{"compound": "r-BN", "space_group": "#160", "method": "r²SCAN and r²SCAN+rVV10", "static k value": 5.2, "observed": "BN (phase not stated): static permittivity = 7.1"}